Simulation summary

## MgAu2Al (P63/mmc, no. 194), -3% uniaxial strain along [0001]
r²SCAN results
uniaxial stress (tension positive): -5.473 GPa

## wurtzite zinc sulfide (P63mc, no. 186), +0.75% uniaxial strain along [0001]
rev-vdW-DF2 results
uniaxial stress (tension positive): 0.693 GPa

## TiRuIrAl (P4mm), +3% uniaxial strain along [001], other dimensions held
GGA-PBEsol results
uniaxial stress (tension positive): 11.81 GPa

## Cs2PdF6 (Fm-3m, no. 225), +2% uniaxial strain along [111], other dimensions held
r²SCAN results
uniaxial stress (tension positive): 0.518 GPa